compound & symmetry & case & theory & remark & result \\
\hline
orthorhombic BaSrHf2O6 & Pmm2, no. 25 & P = 3 GPa & r2SCAN & - & average volume per atom 14 Å^3/atom \\
Cd6S5Te & P3m1 & -1.5% biaxial strain in the (0001) plane & Stillinger-Weber (force field) & - & average volume per atom 26 Å^3/atom \\
rhombohedral Mg2BVO6 & R3, no. 146 & -1.5% [11-20] uniaxial strain & PBEsol & - & mean strain normal to the load axis 0.384 % \\
orthorhombic Fe2PdPt3Ni2 & Cmmm, no. 65 & - & PBEsol & - & average volume per atom 13 Å^3/atom \\
orthorhombic RuCo2PtAl4 & Cmmm, no. 65 & under biaxial strain of -0.5% in the (001) plane & SevenNet-0 (machine-learned potential) & - & E(ε) − E(0) 0.344 meV/atom; mean biaxial stress (tension positive) -0.846 GPa \\
hexagonal Hf3Si3N8 & P-6, no. 174 & - & r2SCAN & - & calculated lowest direct bandgap 2.830 eV \\
W2Mo2BP & P21 & +1% uniaxial strain along [100] & r2SCAN & - & average volume per atom 14 Å^3/atom \\
monoclinic SrZn2N2 & P2/m, no. 10 & +1.6% [100] uniaxial strain & r2SCAN & - & average DOS within approximately ±0.2 eV of the Fermi level 0.175 states/eV per atom; E(ε) − E(0) 1.054 meV/atom; σ (uniaxial, tension positive) 1.515 GPa \\
Sc2TaBiO8 & I-4 & - & vdW-DF2 & - & electron effective mass 1.57 m_e \\
orthorhombic Pb2SnTiO6 & Pmm2, no. 25 & - & PBE & - & heat of formation -1.8 eV atom⁻¹ \\
HgZn3Te4 & Amm2 & -1% uniaxial strain along [010] & PET-MAD-S 1.6 (machine-learned potential) & - & E(ε) − E(0) 0.542 meV/atom; σ (uniaxial, tension positive) -0.571 GPa \\
orthorhombic W3MoTe8 & Imm2, no. 44 & - & SCAN & doubtful: it includes the strain energy of another functional's geometry & heat of formation -0.1 eV atom⁻¹ \\
Sr2VSnS6 & P-3m1 & - & PBE & - & calculated band-gap energy 0.0 eV \\
tetragonal SnSiGe2 & I-42d, no. 122 & - & HSE06@PBE & - & calculated lowest direct bandgap 1.034 eV \\
tetragonal BaNbMnBi2 & I-4m2, no. 119 & - & PBEsol & - & net magnetization 0.4 μ_B/atom \\
cubic Ru3HgC & Pm-3m, no. 221 & - & PBE & - & largest local spin magnetic moment μ_spin 0.238 μ_B \\